Simulation summary

## Hf3TaS2Te6 [P2/m]
r²SCAN+D3(BJ) results
mean distance from Te to its 3 nearest neighbours: 2.847 Å